Computed values

compound & system & functional & remark & Mo 3d5/2 core-level binding energy relative to E_F (calibrated against one experimental peak) [eV] & ΔBE(Mo 3d5/2) vs. the substrate peak [eV] & initial-state Mo 3d5/2 chemical shift referenced to the substrate signal [eV] & ΔBE_final(Mo 3d5/2) vs. substrate peak [eV] \\
\hline
Mo(110), with half a layer of O in threefold hollows (2×1) & surface Mo atom (bonded to 10 Mo, and to O of the adsorbate; 1.2 Å below the adsorbate-free surface's top heavy atom) beside reacted BuPO3H2 (split into C4H10O3P (on Mo) and H (on O)), coverage 0.55 per nm² & r2SCAN ΔSCF on r2SCAN+rVV10 geometries & its lab check passed, but had no case like this; other products may be lower & 227.76 & -0.13 & -0.01 & -0.12 \\